First-principles data

According to r2SCAN, Cd on Al's site in Ga3AlP4 (P-43m) (an ordered alloy) has a number of unpaired electrons (q = 0) of 1, a number of unpaired electrons (q = -1) of 0.0 and a local magnetic moment on the Cd atom in charge state 0, within its PAW sphere of 0.04 μ_B.
According to r2SCAN, a B_i center in distorted-rutile niobium dioxide (I4_1/a) (remark: a lower state may be missing) has a number of unpaired electrons (q = +3) of 0.0 and a number of unpaired electrons (q = +2) of 1.
At the r²SCAN+rVV10 level, a Ge_Ga center in AlGaSb2 (P-4m2) (an ordered alloy) shows a number of unpaired electrons (q = +1) of 0.0, a number of unpaired electrons (q = 0) of 1 and a local magnetic moment on the Ge atom in charge state 0, within its PAW sphere of 0.11 μ_B.
At the r2SCAN level, a Sc_Ti center in tetragonal barium titanium oxide (P4mm) (remark: the perfect host is probably unstable at 0 K) shows a number of unpaired electrons (q = +1) of 0.0, a number of unpaired electrons (q = 0) of 1 and a number of unpaired electrons (q = -1) of 0.0.
At the r2SCAN level, a C_i center in luzonite-type AlAs4Ga3 (an ordered alloy) (remark: the spin is unsure; a lower state may be missing) shows a number of unpaired electrons (q = +1) of 1, a number of unpaired electrons (q = 0) of 2, a number of unpaired electrons (q = -1) of 1, a local magnetic moment on the C atom in charge state +1, within its PAW sphere of 0.31 μ_B, a local magnetic moment on the C atom in charge state 0, within its PAW sphere of 0.43 μ_B and a local magnetic moment on the C atom in charge state -1, within its PAW sphere of 0.36 μ_B.
At the r2SCAN level, a Ba_Li center in ferroelectric lithium tantalate (R3c) shows a number of unpaired electrons (q = +1) of 0.0 and a number of unpaired electrons (q = 0) of 1.
At the r²SCAN+rVV10 level, an Ag_i center in zinc-blende aluminum antimonide (remark: a lower state may be missing) shows a number of unpaired electrons (q = +1) of 0.0 and a number of unpaired electrons (q = 0) of 1.